First-principles data

compound  symmetry  system  method  remark  work function [eV]
VRh4Pt4  I4/mmm  (110) surface, 11.5 Å film  r²SCAN  -  5.16
Sc<sub>4</sub>RhGa<sub>3</sub>  -  film, in (110) orientation,, roughly 9 angstroms thick  r²SCAN  -  3.90
Zr<sub>3</sub>TaSe<sub>8</sub>  -  Vac<sub>Zr</sub><sup>0</sup> (site 2 of 2) in a sheet, 36-atom supercell  HSE12s  -  6.19
Mn<sub>2</sub>CoZn  -  film, in (110) orientation,, thickness ≈ 8 Å, Ge substituted for the outermost Zn  HSE  doubtful  4.49